PBEsol gives Cu5NiSn2 [I4/mmm] a DOS within ~0.4 eV of E_F of 0.382 states/eV per atom and a highest zone-center phonon frequency of the computed cell of 234.7 cm⁻¹. r2SCAN predicts that L12 CrPd3 [Pm-3m] (-0.5% uniaxial strain along [001]) has a DOS within ~0.4 eV of E_F of 1.107 states/eV per atom, a highest zone-center phonon frequency of the computed cell of 242.1 cm⁻¹, a largest on-site spin moment of 3.570 Bohr magnetons, a strain energy E_s of 0.108 meV per atom and a longitudinal stress in uniaxial tension (+) or compression (−) of -0.477 GPa. PBEsol gives Ba₃Se [R3̄m, rhombohedral] a DOS within ~0.4 eV of E_F of 1.310 states/eV per atom. HSE06 predicts that Ni₉CoMn₂ [P3̄m1, trigonal] has a DOS within ~0.4 eV of E_F of 0.267 states/eV per atom, a near-E_F spin polarization of -19.30 % and a largest on-site spin moment of 3.945 Bohr magnetons. HSE06 gives Ga₃Al₃Ni₂Ru₄ [I4/mmm, tetragonal] a DOS within ~0.4 eV of E_F of 0.340 states/eV per atom and a highest zone-center phonon frequency of the computed cell of 336.0 cm⁻¹. LDA gives WMoO₄ [P4̄2₁m, tetragonal] a DOS within ~0.4 eV of E_F of 0.267 states/eV per atom. optB86b-vdW predicts that Ni₂LaPN [Cmcm, orthorhombic] has a DOS within ~0.4 eV of E_F of 0.671 states/eV per atom. r2SCAN gives Ti₃SiN₂ [P6₃/mmc, hexagonal] (using the Ti₃GeN₂ cell parameters) a DOS within ~0.4 eV of E_F of 0.402 states/eV per atom. HSEsol gives Zn₄AgInY₆ [I4/mmm, tetragonal] a DOS within ~0.4 eV of E_F of 0.603 states/eV per atom. WC predicts that Zn₃Pt [P4/mmm, tetragonal] has a DOS within ~0.4 eV of E_F of 0.271 states/eV per atom. PBEsol gives YLaCa₄Se₆ [C2/m, monoclinic] a DOS within ~0.4 eV of E_F of 0.266 states/eV per atom, a VRH shear modulus G of 37.19 GPa, a Young's modulus E in the Hill approximation of 92.55 GPa, a highest zone-center phonon frequency of the computed cell of 241.8 cm⁻¹, a formation energy referenced to the P3̄m1 phases of Ca₂LaSe₃ and Ca₂YSe₃ of 3.812 meV per atom and a Poisson's ratio (Voigt–Reuss–Hill average) of 0.244. rVV10 predicts that YCl [C2/m] has a DOS within ~0.4 eV of E_F of 1.114 states/eV per atom.